When the gas-phase reaction MgH2 → MgH + H is calculated with ωB97M-V//PBE0-D3(BJ) (remark: not checked against measurements), the bond dissociation enthalpy at 298 K is 302.2 kJ/mol, the Gibbs energy of reaction at 298 K and 1 bar is 268 kJ/mol, the Gibbs energy of reaction at 500 K and 1 bar is 245 kJ/mol and the Gibbs energy of reaction at 700 K and 1 bar is 222 kJ/mol.